Calculated properties

monoclinic Na$_3$NbO$_4$ [P2/c] by r2SCAN => energy separation between the two highest valence bands 0.00 eV
monoclinic Au$_8$CaZn$_2$ [C2/m] by r2SCAN => elastic constant C$_{46}$ 8.1 GPa
rhombohedral Cl$_8$CoTl$_6$ [R$\bar{3}$m] by r2SCAN+U+rVV10 => distance between the nearest cobalt and chlorine atoms 2.50 Å, distance between the nearest thallium and chlorine atoms 3.13 Å
C8H8AgN3O3 [P-1] by r2SCAN+rVV10 => hole effective mass m$_h$* at 5° from [001] 1.2 m0, m$_h$* at 14° from [1$\bar{1}$0] 6.5 m0, m$_h$* at 22° from [110] 17 m0
monoclinic Ni$_2$Sn$_4$Y$_3$ [C2/m] by r2SCAN => free-carrier plasma frequency 2.53 eV, root-mean-square Fermi velocity 3.62 ×10⁵ m/s, product of resistivity and mean free path 29.0 ×10⁻¹⁶ Ω m², smallest principal plasma frequency 2.11 eV, maximum plasma energy ħω_p 3.03 eV, resistivity–mean free path product along the best axis 20.7 ×10⁻¹⁶ Ω m²
orthorhombic BMoNb [Cmcm] by r2SCAN => Re ε$_r$ at 633 nm wavelength 6.3, imaginary part of the dielectric function at 633 nm 26
monoclinic Cu$_2$Se$_4$ThTl$_2$ [C2/m] by r2SCAN+rVV10 => electron effective mass m* 0.61 m0
CsLaTeBr2 [Cmcm] by r2SCAN with spin–orbit coupling => valence-band spin splitting 0.00 meV, linear spin-splitting coefficient for holes 0.00 eV Å, conduction-band spin splitting 0.00 meV, conduction-band spin-splitting coefficient α 0.00 eV Å